formula & space group & case & functional & remark & result \\
\hline
aqueous-phase oxidation of Al(OH)2(H2O)-AsH2 (a model cluster for AlAs) with H2O2 at the Al-As bond & - & 3 additional explicit water molecules, 1 M etchant, stepwise oxidation & PBE0-D3(BJ)/SMD//B3LYP-D4 & this method missed its lab check; the metal has fewer neighbors than in many solids, so may react far more easily than its film; the metal may hold too few waters; ωB97M-V's barriers on metals are below measured ones & Gibbs free energy barrier at 25 °C (largest rise from the reactants or any preceding minimum) 49.5 kJ/mol; log₁₀(k_TST/s⁻¹) per bond (25 °C, [etchant] = 1 M) 4.1 \\
Br/Si(111) at a coverage of one Br on every top-layer Si atom & - & etch step (*Si)3SiBr + HF(g) → (*Si)2SiBrF + *SiH (HF breaking the Si-Si back bond), 1.15 nm² surface cell & transition-state theory on r²SCAN+rVV10 & this method missed its lab check on barriers; a higher saddle may lie on the way; other bonds change too & base-10 logarithm of the reaction rate in s⁻¹ per unoccupied site, starting from the gaseous reactant at 1 Torr and 25 °C -36.5; base-10 logarithm of the reaction rate in s⁻¹ per unoccupied site, starting from the gaseous reactant at 1 Torr and 250 °C -19.7; base-10 logarithm of the reaction rate in s⁻¹ per unoccupied site, starting from the gaseous reactant at 1 Torr and 600 °C -10.6; base-10 logarithm of the first-order rate constant in s⁻¹ for reaction of the adsorbed reactant at 25 °C -31.1; base-10 logarithm of the first-order rate constant in s⁻¹ for reaction of the adsorbed reactant at 250 °C -13.1 \\
α-Ga2O3 & R-3c & Ni on Ga's site, charge -1, 2 unpaired electrons, no free-carrier scattering, 1e20 defects/cm³, averaged over directions & PBEsol (partly with r²SCAN force constants) + T-matrix and Boltzmann transport & the same calculation in r2SCAN missed its lab check on dopants that give free carriers; leaves out scattering by the defect's spin or reorientation & lattice thermal conductivity at 300 K with defect scattering from the mass difference only 15.2 W m⁻¹ K⁻¹ \\
hydroxylated hexagonal La2O3(0001) (10.0 OH nm⁻²) & - & reaction O-H* + WF6 → O-WF5* + HF (first ligand exchange), 1.20 nm² surface cell & rev-vdW-DF2//r²SCAN+rVV10 & r2SCAN+rVV10 missed its lab check on barriers; a higher saddle may lie on the way; a more strongly bound state lies off this path; other bonds change too & activation energy from the adsorbed state 0.92 eV \\
amorphous SiO2 with a surface OH concentration of 4.1 × 10¹⁴ cm⁻² & - & etch step (*O)3SiF + HF(g) + NH3(g) → (*O)2SiF2 + *OH + NH3(g) (HF breaking the Si-O back bond, with NH3 as the proton's relay), site with one Si atom initially bonded to one F (1.59 Å) and three O (1.60, 1.63, 1.63 Å), 1.45 nm² surface cell & ωB97M-V//r²SCAN+rVV10 & not checked against measurements; a better way to the gas may need less; one patch of a glass that a learned potential made; one site of one small amorphous model; the reference surface relaxed to a lower form; the surface is metastable, as it has a lower form & E_des(product) 0.69 eV \\
decomposition of adsorbed MoF5 to adsorbed MoF4 and adsorbed F on silicon-terminated tetragonal MoSi2(112) with 16.9 extra silicon atoms preadsorbed per square nanometer & - & surface cell area 1.24 nm² & harmonic transition-state theory on optB88-vdW//rev-vdW-DF2 & the same calculation in rev-vdW-DF2 missed its lab check on clean surfaces' barriers; the layer has a lower arrangement that the search missed; the surface itself rearranges; counts from the reactant's rearranged layer; no saddle, as the path falls straight to the products; may be too fast, as any rise to the separated fragments isn't counted & log10 of the reactive sticking coefficient at 300 °C 0.0 \\
amorphous InGaZnO_x (In/Ga/Zn molar ratio 2/3/1) & - & O atom (bonded to 2 In and 1 Ga; 3.02 Å from the defect) at interstitial H (charge -1; as H on metal; nearest metals Ga at 1.9 Å, In at 1.9 Å, Ga at 3.0 Å, Ga at 3.2 Å and Ga at 3.3 Å) & HSE06 on r²SCAN geometries & such values missed their lab check; a learned potential made the glass; usually not the lowest form at this charge & ¹⁷O NMR quadrupolar coupling parameter C_Q 5.65 MHz \\
the reaction IrCl(CO)3* → IrCl(CO)2* + CO* on Al/Ir-terminated IrAl(110) precovered with 15.6 Ir per nm² & - & 1.02 nm² cell & optB88-vdW//rev-vdW-DF2 & the same calculation in rev-vdW-DF2 missed its lab check on clean surfaces' barriers; the barrier may be far too high, as the path may not begin at the reactant's lowest pose & energy of the activated complex relative to the reactant in the gas phase -3.46 eV \\
rhombohedral bismuth(III) telluride & - & Fe at an interstitial site, atoms exchanged with reservoirs of the pure elements & r²SCAN+rVV10 with HSE06 band edges & a lower state may be missing; not checked against measurements & formation energy with the Fermi level at midgap 1.13 eV; defect charge state q (EF at midgap) 2 e \\
cubic Y2O3 & Ia-3 & Si on Y's site next to a vacancy of O, charge -3, on the Y site with 6 O at 2.25 to 2.33 Å & r2SCAN & such values missed their lab check, which had only other elements & initial-state Y 3d core-level shift ΔEB with respect to the perfect crystal for the atom at 2.9 Å from the defect centre -0.58 eV; initial-state Y 3d ΔBE referenced to the defect-free host (1 atom, distance to defect center 3.0 Å, algebraic minimum over 2 nonequivalent sites at that distance) -0.81 eV; Y 3d BE(defective) − BE(pristine), initial state only, single atom, higher-valued of 2 kinds of site at 3.0 Å from the defect centre -0.74 eV; initial-state Y 3d ΔBE referenced to the defect-free host (1 atom, distance to defect center 3.5 Å, algebraic minimum over 2 nonequivalent sites at that distance) -0.66 eV; Y 3d BE(defective) − BE(pristine), initial state only, single atom, higher-valued of 2 kinds of site at 3.5 Å from the defect centre -0.58 eV; initial-state Y 3d core-level shift ΔEB with respect to the perfect crystal for the atom at 4.1 Å from the defect centre -1.07 eV \\
WF6 adsorbed on Si-terminated tetragonal WSi2(112) precovered with 4.8 CH3 per nm² & - & 1.24 nm² cell & RPBE//rev-vdW-DF2 & the same calculation in rev-vdW-DF2 missed its lab check on clean surfaces; it binds differently on the clean surface & adsorption energy relative to that on the clean surface (positive = destabilized) 0.25 eV \\
a-InZnO (In:Zn = 1:2) & - & Zn atom (neighbours O at 1.96, 2.02, 2.02 and 2.07 Å; nearest metal Zn at 3.17 Å; 2.24 Å from the defect) at interstitial H (charge +1; as a hydroxyl; nearest metals Zn at 2.2 Å, Zn at 2.5 Å, In at 2.6 Å, In at 2.6 Å and In at 2.8 Å) & r²SCAN ΔSCF & not checked against measurements; a learned potential made the glass; without the cell's charged background, about 0.2 eV higher per unit of positive charge & Zn 2p binding energy relative to the average for zinc in the defect-free film 0.22 eV \\